Calculated properties

TaV<sub>2</sub>In in P4/mmm, #123 | r2SCAN meta-GGA | density 9.64 g/cm³ | energy above competing phases 21 meV/atom | cohesive energy 5.02 eV/atom | states at Fermi level 0.45 per eV per atom